Simulation summary

We ran r2SCAN+rVV10 on O adatom on clean Ni(111) (coverage 1.20 per nm²) (remark: this method missed its lab check) and found that its E_slab+ads − E_slab − E_ads,free is -5.44 eV and its adsorption energy with respect to 1/2 O2(g) is -2.61 eV.
We ran hybrid DFT (HSE06) on the point defect N_O in cuprite copper(I) oxide (in its lowest form at each charge) (remark: the supercell may bias an open shell's anisotropy; a charge isn't stable at this strain; not checked against measurements) and found that its formation energy relative to the unstrained crystal at +2% biaxial strain in the (001) plane, most stable orientation, defect charge +1, Fermi energy at the valence band edge is 66 meV.
We ran ωB97X-D3(BJ) on the gas-phase oxidative addition RhCp + CH3CH2I → Rh(C2H5)CpI and found that its Hirshfeld atomic charge on rhodium in reactant 1 is 0.23 e, its second reactant's reacting C–I bond length is 2.13 Å, its C–I Mayer bond order in the second reactant (reacting bond) is 1.03 and its Hirshfeld charge q(C) at the reaction centre of the second reactant is -0.08 e.
We ran RPBE//r2SCAN+rVV10 on the reaction Al* + 3 F* + 2 C2H6(g) → Al vacancy + AlF(C2H5)2(g) + 2 HF(g) at a top Al atom (originally bonded to 5 F) on AlF3 (amorphous) (1.39 nm² cell) (remark: r2SCAN+rVV10 missed its lab check on which materials etch; one site of one small amorphous model) and found that its net reaction energy per atom removed is 6.22 eV.
We ran HSE06 + Boltzmann transport with a constant mean free path on ReY2C2 [Pnma] (r2SCAN structure, axes b < a < c) (remark: the same calculation in r2SCAN missed its lab check; the mean Hall coefficient's sign depends on the scattering that is assumed) and found that its initial slope dρ_H/dB of the ordinary Hall resistivity for B ∥ a at 295 K (negative if electron-like) is -0.818 ×10⁻¹⁰ m³/C, its weak-field ordinary Hall coefficient at 295 K with the magnetic field along the b axis is 12.7 ×10⁻¹⁰ m³/C, its normal Hall coefficient at 295 K in a weak magnetic field parallel to c (negative for n-type conduction) is -3.92 ×10⁻¹⁰ m³/C and its direction-averaged ordinary low-field Hall coefficient RH at 295 K (negative for electrons) is 2.66 ×10⁻¹⁰ m³/C.
When adsorbed OH on Co/Si-terminated CoSi(100) is calculated with RPBE//rev-vdW-DF2 (remark: the same calculation in rev-vdW-DF2 missed its lab check), the ΔE_form (ref. H2O(g) and H2(g)) is -0.54 eV.
When Mn impurity in the Σ5 (001) twist GB of fcc Rh (most stable site, one solute atom per 0.72 nm²) is calculated with DFT (r2SCAN), the distance from the Mn solute to the nearest Rh atom is 2.74 Å, the Bader charge of the Mn solute is 0.92 e, the Hirshfeld magnetic moment of the manganese solute is 3.95 Bohr magnetons and the Mn solute Voronoi volume is 15.4 Å3.
We ran harmonic transition-state theory on r2SCAN+rVV10//rev-vdW-DF2 on the elementary step CH2C(O)O* + * → CHC(O)O* + H* on Ru(10-15) (remark: the same calculation in rev-vdW-DF2 missed its lab check on barriers) and found that its log10 of the forward rate constant in s⁻¹ at 200 °C is 8.6, its log10 of the forward rate constant in s⁻¹ at 300 °C is 9.4, its log10 of the forward rate constant in s⁻¹ at 400 °C is 10.0 and its common logarithm of the rate constant of the back reaction in s⁻¹ per site, at 300 °C and unit coverages is 6.7.
When the fragmentation of VH into vanadium and hydrogen atoms in the vapor phase is calculated with PBE0-D3(BJ)//ωB97X-D3(BJ) (remark: not checked against measurements; a ground state's spin is unsure), the bond dissociation energy (BDE) at 0 K is 2.83 eV.
We ran rev-vdW-DF2 on MoF6* + H* → MoF5* + HF* on Si-terminated Mo5Si3(110) (remark: a much lower path may exist; DFT didn't follow the whole path) and found that its breaking Mo-F bond distance at the TS is 2.06 Å, its dTS(F-H), forming bond is 1.27 Å, its imaginary frequency of the transition state (magnitude, rigid slab) is 963 cm⁻¹, its net Bader charge of the adsorbate at the transition state is -1.59 e and its ZPE difference between transition state and initial state is -0.08 eV.
We ran ωB97X-D3(BJ) on an oxidative-addition intermediate for Ni(PF3)3(g) + H2(g) → NiH2(PF3)3(g) (singlet, with both the old and the new bonds) and found that its interatomic distance for the H–H bond that undergoes cleavage is 0.83 Å, its MBO(H–H), bond broken by the reaction is 0.69, its Ni–H distance (bond formed in the reaction) is 1.65 Å and its Ni-H MBO (bond formed on reaction) is 0.29.
We ran transition-state theory on HSE06-D3(BJ)//r2SCAN+rVV10 on the reaction Ru(tmm)(CO)3 → Ru(tmm)(CO)2* + CO (Ru(tmm)(CO)3 = tricarbonyl(trimethylenemethane)ruthenium) on amorphous SiO2 with 4.1 F per nm² (1.45 nm² cell, gas at 10 Pa) (remark: r2SCAN+rVV10 missed its lab check on sticking probabilities; a lower path may exist; one patch of a glass that a learned potential made; the slab has a lower form) and found that its log10 of the net rate per site in s⁻¹ at 150 °C, ignoring competing reactions is -16.8, its log10 of the net rate per site in s⁻¹ at 250 °C, ignoring competing reactions is -13.5, its log10 of the net rate per site in s⁻¹ at 350 °C, ignoring competing reactions is -11.3 and its log10 of the net rate per site in s⁻¹ at 450 °C, ignoring competing reactions is -9.6.
When the band of the umbrella of CH3 bonded to C (mixed with the wag of CH2 bonded to C and N; 3 modes per cell) at the reacting site after the step O-H* + Hf(NEtMe)4 → O-Hf(NEtMe)3* + HNEtMe on germanium (100)-(2×1) surface with one OH group and one hydrogen atom per dimer and the groups lined up on one side of the row (1.3 nm² cell) is calculated with r2SCAN+rVV10 (remark: the product may have lower forms), the relative contribution of the named vibration to the band is 57 %.
We ran hybrid DFT (HSE06) on a Si dangling bond (backed by two Si and one Ge, a model of the Pb1 centre) near the interface of SiO2 on Si0.5Ge0.5(001) with the in-plane lattice parameter of the Si0.5Ge0.5 fixed to that of Si (1.0 Å into the Si0.5Ge0.5 from interface 1) (remark: one site in one model; one charge is only metastable; this method failed its lab check on Si and SiC) and found that its E(+1/0) − EV, with EV of Si0.5Ge0.5 is -0.35 eV, its (+1/0) charge transition level below the CBM of Si0.5Ge0.5 is 1.09 eV, its (+1/0) charge transition level above the a-SiO2 VBM is 3.64 eV and its (+1/0) charge transition level below the CBM of amorphous SiO2 is 3.83 eV.
We ran B3LYP-D4/C-PCM on the first transition state in the aqueous cleavage of the Si-C bond of SiF3-CH3 (a cluster model of a low-k organosilicate) by F⁻ (3 further explicit waters, etchant at 1 mol/L, associative path; at this point: Si-F forms and Si-O forms) and found that its Si–C distance to the leaving group is 1.851 Å and its magnitude of the unstable-mode frequency is 86 cm⁻¹.
When a Ga atom (neighbours O at 1.83, 1.84, 1.88 and 1.96 Å; nearest metal Zn at 2.91 Å; 2.88 Å from the defect) at interstitial H (charge +1; as a hydroxyl; nearest metals In at 2.6 Å, In at 2.7 Å, Ga at 2.9 Å, In at 3.0 Å and Ga at 3.1 Å) in amorphous In-Ga-Zn oxide (In:Ga:Zn = 3:1:2) is calculated with HSE06 on r2SCAN geometries (remark: such values missed their lab check; a learned potential made the glass; the sign means little, as η is near 1), the ⁷¹Ga NMR quadrupolar coupling parameter C_Q is -25.0 MHz and the asymmetry parameter of the nuclear quadrupole interaction is 0.94.